Computed values

* Ti2Mo2Ru (#139): DFT (PBEsol) lowest zone-center optical phonon frequency (negative if imaginary) 126.6 cm-1
* Cd2CoPtN (#123): HSE06 hybrid DFT lowest zone-center optical phonon frequency (negative if imaginary) -44.01 cm-1